gaseous CoOI2, name: diiodooxocobalt / binary-encounter-Bethe (BEB) theory on Hartree-Fock orbitals with an ωB97M-V threshold (remark: not checked against measurements; its ionization threshold is unsure; Hartree-Fock's electronic state may differ from DFT's; a ground state's spin is unsure) / Maxwellian-averaged ionization rate coefficient at an electron temperature of 2 eV 5.1e-16 m³/s / Maxwellian-averaged ionization rate coefficient at an electron temperature of 3 eV 3.9e-15 m³/s / Maxwellian-averaged ionization rate coefficient at an electron temperature of 5 eV 2.3e-14 m³/s / Maxwellian-averaged ionization rate coefficient at an electron temperature of 10 eV 1.1e-13 m³/s
the reaction AlClF2* → AlClF* + F* on Al/Co-terminated CoAl(110) / harmonic transition-state theory on r2SCAN+rVV10//rev-vdW-DF2 (remark: the same calculation in rev-vdW-DF2 missed its lab check on barriers; the slab's lower magnetic state isn't used) / log10(kf/s⁻¹) at 200 °C 5.0 / log10(kf/s⁻¹) at 300 °C 6.4 / log10(kf/s⁻¹) at 400 °C 7.4 / log10 of the site-normalized backward rate constant in s⁻¹ at unit coverages, 300 °C 10.2 / log10 of the reaction probability per gas-surface collision at 300 °C 0.0
the gas-phase dissociative electron attachment e⁻ + NbCl5(OH2) → NbCl5⁻ + H2O / r2SCAN-D4//ωB97X-D3(BJ) (remark: not checked against measurements) / thermodynamic threshold (T = 0 K) -2.32 eV
iPrOH adsorbed on α-cristobalite SiO2(101) with 4.9 Si-CH3 per nm², associative (non-dissociative) adsorption at 0.61 nm⁻² / r2SCAN+rVV10 / closest H···O hydrogen-bonding contact from adsorbate O-H to the acceptor O 2.11 Å
gaseous Mo(N(SiH3)2)(N(CH3)2)3 / PBE0-D3(BJ)//ωB97X-D3(BJ) / triplet energy relative to the singlet state 29.1 kJ mol⁻¹
surface step CH2C(CH2)CHO* + O* → CH2C(CH2)CO* + OH* on the (0001) face of ruthenium / rev-vdW-DF2 / TS C···H distance (bond cleavage) 1.50 Å / H-O bond length in the transition state (forming bond) 1.28 Å / ν_imag of the transition state (magnitude, slab frozen) 1523 1/cm / Q_ads^TS (Bader, net) -1.42 e / ZPVE correction to the forward barrier height -0.16 eV
Al3Pt2 in P-3m1, Pt-site vacancy / RPBE (remark: the same calculation in r2SCAN missed its lab check on diffusion in compounds; a lower path may exist) / migration energy Em (∥ c) 2.74 eV / activation energy for diffusion along c (formation + migration), stoichiometric crystal at 300 °C 4.14 eV
H/Si(111) (H-capped everywhere but the reacting site), band of the bend of SiH bonded to three Si (6 modes per cell) at the reacting site after the step SiH2Cl2(g) → SiHCl2* + H* (at two neighbouring top atoms (bare Si and bare Si)), supercell cross-section 1.2 nm² / r2SCAN+rVV10 (remark: the product may have lower forms) / intensity-weighted harmonic frequency ΣI_iω_i/ΣI_i 629 1/cm / harmonic wavenumber ν̃ of the deuterated analogue (D instead of H) 469 1/cm
the reaction Si2H6* → SiH3SiH2* + H* on Mo(110) precovered with 8.9 Cl per nm², 1.12 nm² cell / rev-vdW-DF2 (remark: this method missed its lab check on clean surfaces' barriers; an adsorbed state may be short-lived; the layer rearranges into a higher form than its reference, and a lower one may exist; the barrier may be far too high, as the top wasn't joined to the reactant; getting through the layer probably has a higher barrier; no saddle, as the path falls straight to the products) / forward barrier on the proposed reaction coordinate, measured from the adsorbed reactant 0.57 eV
the aqueous conversion of [Hf(C6H5O7)(OH)3]²⁻ (distorted octahedral, singlet, ligand bound by 1 alcohol OH and 2 carboxyl O, protonated at coordinated alcohol O) to [Hf(C6H5O7)(OH)3(H2O)]²⁻ (octahedral, singlet, ligand bound by 1 alcohol O and 1 carboxyl O, protonated at carboxyl O), balanced by liquid water; ligand, in any protonation state: citrate / r2SCAN-D4/SMD//B3LYP-D4 with no outer waters (remark: not checked against measurements) / ΔG° at 25 °C 25.3 kJ mol⁻¹
amorphous 1:1:2 indium-gallium-zinc oxide, Zn atom (bonded to 5 O; 2.83 Å from the defect) at interstitial H (charge +1; as a hydroxyl; nearest metals In at 2.5 Å, In at 2.6 Å, Zn at 2.7 Å, In at 2.8 Å and Zn at 2.8 Å) / r2SCAN meta-GGA (remark: such values missed their lab check; a learned potential made the glass) / ⁶⁷Zn C_Q 31.4 MHz / asymmetry ηQ of the quadrupole coupling tensor 0.08
α-AlF3(01-12) with one extra AlF3 formula unit, ligand transfer F* + BCl3 → Cl* + BFCl2, which hands Cl to the added Al atom (originally bonded to 5 F), 1.92 nm^2 surface supercell / ωB97M-V//r2SCAN+rVV10 (remark: r2SCAN+rVV10 missed its lab check on barriers; a higher saddle may lie on the way; much of the barrier may be the way back from a partly reacted state; the barrier may be largely the molecule's release from another site) / ΔE‡ relative to the adsorbed state 1.19 eV / ETS − E_separated reactants 0.14 eV / reverse barrier from the adsorbed products 0.88 eV / max_(i<j) (Ej − Ei) along the reaction path, including desorption 1.19 eV